Computed values

compound	symmetry	system	theory	remark	result
monoclinic Hf₈Ni₄As₃P	Cm	-	r2SCAN	-	calculated energy gap 0.0 eV
Nb5Cr2	R-3m	-	r2SCAN	-	density of states N(E) averaged over approximately E_F ± 0.2 eV 1.024 states/eV per atom
orthorhombic IrCo₅Ni	Cmmm	-	HSE06	doubtful: it includes the strain energy of another functional's geometry	total-energy difference E − E(ordered I4mm) -24.99 meV/atom
monoclinic NaGaCr₂O₈	C2/m	-	PBEsol	-	volume 13 Å³/atom
triclinic C₁₀H₅Cl₂NO₂	P1̄	under 1 GPa	mBJ	doubtful	reciprocal of the direction-averaged inverse hole effective mass 5.789 m_0
Au	-	ε_biax = -1.5% in the (111) plane	rSCAN	doubtful	strain energy per atom 2.770 meV/atom
monoclinic Cu₂In₂Te₃S	C2	[001] axis strained uniaxially by +0.8%	PET-OMat-S (machine-learned potential)	-	volume 29 Å³/atom
monoclinic SrCr₂O₅	P2₁/m	-	r2SCAN	-	S-wave velocity of the polycrystalline material 3.315 km s⁻¹; Debye temperature Θ_D from the average sound velocity 467.3 K
tetragonal Sr₃Y₂Cu₂O₅Se₂	I4/mmm	in the unit cell of Sr₃Sc₂Cu₂O₅Se₂	r2SCAN	-	reciprocal of the direction-averaged inverse hole effective mass 0.871 m_0
monoclinic Y₂ScInN₄	C2/m	-	PBEsol	-	ΔE_f -1.4 eV/atom
tetragonal Cs₂TeAt₆	I4/mmm	-	HSE06	doubtful	reciprocal of the direction-averaged inverse hole effective mass 0.744 m_0
rhombohedral HfWCSi	R3m	-	RPA@r2SCAN	-	ΔE_f -0.3 eV/atom
rhombohedral Mn₂CrGeS₆	R3	+4.5% uniaxial deformation along [0001], cell otherwise fixed	r2SCAN	-	density of states N(E) averaged over approximately E_F ± 0.2 eV 0.190 states/eV per atom; spin polarization around the Fermi energy 63.42 %; largest on-site spin moment 3.650 Bohr magnetons
rhombohedral ScVB₂O₆	R3̄	-	HSE06	-	magnetization M 0.2 μB per atom
monoclinic In₂ZnTe₂	P2₁/m	-	SCAN+rVV10	doubtful: it includes the strain energy of another functional's geometry	ΔE_f -0.2 eV/atom
tetragonal FeN	I4/mmm	-	r2SCAN+SOC	-	density of states N(E) averaged over approximately E_F ± 0.4 eV 0.825 states/eV per atom; largest on-site spin moment 2.865 Bohr magnetons; maximum absolute m_orb over all atomic sites 0.039 Bohr magnetons